Calculated properties

Ag2CuAsTe4 [I-42m] by r²SCAN+rVV10 => mass per unit volume 6.13 g cm⁻³, decomposition energy (negative if stable) 84 meV/atom, crystal binding energy relative to isolated atoms 2.91 eV/atom, D(E$_F$) 0.43 per eV per atom
monoclinic Cr$_2$BaO$_7$ [C2/c] by r²SCAN+U => mass per unit volume 3.66 g cm⁻³, decomposition energy (negative if stable) 10 meV/atom
monoclinic Fe$_2$PO$_4$Cl [C2/c] by r²SCAN+U => mass per unit volume 3.67 g cm⁻³, decomposition energy (negative if stable) -7 meV/atom
hexagonal PdMnAs [P$\bar{6}$2m] by DFT (r2SCAN) => mass per unit volume 8.10 g cm⁻³, decomposition energy (negative if stable) 30 meV/atom, crystal binding energy relative to isolated atoms 3.83 eV/atom, D(E$_F$) 0.29 per eV per atom
Hg2Cd2ZnTe5 [I-4m2] by DFT (r2SCAN) => mass per unit volume 6.50 g cm⁻³, decomposition energy (negative if stable) 11 meV/atom, crystal binding energy relative to isolated atoms 2.00 eV/atom
theta-TaN [P-6m2] by DFT (r2SCAN) => mass per unit volume 15.03 g cm⁻³, decomposition energy (negative if stable) 20 meV/atom, crystal binding energy relative to isolated atoms 7.67 eV/atom, D(E$_F$) 0.03 per eV per atom [measured: TaN (hexagonal, P-62m): cohesive energy = 7.8 eV per atom (atomization enthalpy at 298 K, thermochemical cycle); TaN (phase not stated): density = 14.1 g/cm³ (X-ray density)]
cubic Pt$_4$Na$_3$Ge$_4$ [I$\bar{4}$3m] by DFT (r2SCAN) => mass per unit volume 8.50 g cm⁻³, decomposition energy (negative if stable) -22 meV/atom, crystal binding energy relative to isolated atoms 4.31 eV/atom, D(E$_F$) 0.26 per eV per atom
Ba4InTaO8 [Cmmm] by DFT (r2SCAN) => mass per unit volume 6.97 g cm⁻³, decomposition energy (negative if stable) -33 meV/atom, crystal binding energy relative to isolated atoms 5.89 eV/atom